Computed values

Within r2SCAN, CaPd$_2$ (space group P6$_3$/mmc) is found to have a reflectance at a wavelength of 450 nm of 53 %, a reflectance at a wavelength of 550 nm of 52 %, a reflectance at a wavelength of 633 nm of 51 % and a reflectance at a wavelength of 650 nm of 53 %.
Within r2SCAN+rVV10, Mg$_3$MnSe$_4$ (space group P$\bar{4}$3m) is found to have an average electron effective mass of 0.45 m_e.
Fe$_3$Ga$_2$Mn$_4$ (space group P$\bar{1}$) was studied in r2SCAN, where its single-crystal elastic constant C11 equals 209 GPa, its single-crystal elastic constant C12 equals 31.8 GPa, its single-crystal elastic constant C13 equals 63.1 GPa, its single-crystal elastic constant C22 equals 229 GPa, its single-crystal elastic constant C23 equals 48.6 GPa and its single-crystal elastic constant C33 equals 215 GPa.
ScRh3 (space group Pm-3m) was studied in r2SCAN, where its K$_0$ equals 205 GPa.
Within r2SCAN, NbTi$_5$Zn$_6$ (space group Immm) is found to have a magnetic moment of 0.00 μB/atom.
Within r2SCAN+rVV10, Ba5As2O2 (space group Ima2) is found to have an average electron effective mass of 0.36 m_e.
AlY$_8$ (space group I4/mmm) was studied in r2SCAN, where its d$_{NN}$(Y–Y) equals 3.41 Å and its shortest Y–Al distance equals 3.42 Å.
Br$_7$Cs$_3$Sr$_2$ (space group I4/mmm) was studied in r2SCAN+rVV10 shifted to the HSE06 gap, where its refractive index extrapolated to infinite wavelength equals 1.66, its high-frequency dielectric constant equals 2.75, its refractive index at a wavelength of 589 nm equals 1.69, its birefringence Δn at long wavelengths equals 0.007, its optical birefringence at 589 nm equals 0.007 and its V-number equals 36.
AgCuF4 (space group P21/c) was studied in r2SCAN+U, where its calculated bandgap equals 1.12 eV.
Within r2SCAN, Br$_5$CdHK$_2$ (space group Cmc2$_1$) is found to have a r2SCAN band gap before spin-orbit correction of 3.34 eV.
GdMo5O8 (space group P21/c) was studied in r2SCAN+U shifted to the HSE06 gap, where its index of refraction at 12° to the a-axis for a wavelength of 589 nm equals 3.07, its refractive index n$_b$ at 589 nm equals 3.08 and its principal index of refraction at λ = 589 nm with vibration direction 32° from c equals 3.33.
Within r2SCAN, LiO$_6$Pb$_2$Pt (space group P2$_1$/c) is found to have a calculated electronic band gap E$_g$ with SOC included of 0.00 eV.
Within r2SCAN+rVV10, C4H8BrNO2 (space group P212121) is found to have an energy above the hull (EAH) of 165 meV atom⁻¹, a crystal binding energy relative to isolated atoms of 4.30 eV/atom and a volumetric mass density of 1.95 g/cm3.
Rh$_5$V$_2$W (space group Pbam) was studied in r2SCAN, where its V 3d PDOS at E$_F$ (states/eV/V atom) equals 0.76, its W 5d PDOS at E$_F$ (states/eV/W atom) equals 0.85 and its Rh 4d PDOS at E$_F$ (states/eV/Rh atom) equals 0.46.
K$_3$PuO$_4$(OH)$_2$·2H$_2$O (space group P2$_1$/c) was studied in r2SCAN, where its average electron effective mass equals 41.00 m_e.
Ba3NiRuSbO9 (space group P-3m1) was studied in r2SCAN+U, where its hole effective mass in the ab plane equals 3.8 m_e.